Calculated properties

Calculations on a two-dimensional structure of CdI2 (cadmium iodide) with vdW-DF2 yield an ionization energy of 6.71 eV. Calculations on a two-dimensional structure of Pt2SSe3 with r2SCAN+rVV10 (remark: doubtful) yield an ionization energy of 5.98 eV.